Calculated properties

| Formula | Symmetry | Case | Functional | Work function φ [eV] |
|---|---|---|---|---|
| Hf<sub>6</sub>CoPd<sub>2</sub> | Amm2 | (010) surface plane, slab thickness = 13.7 Å | GGA-PBEsol | 4.26 |
| ZrAgAl | P-6m2 | (11-20) surface plane, slab thickness = 4.5 Å | r2SCAN+rVV10+SOC | 4.29 |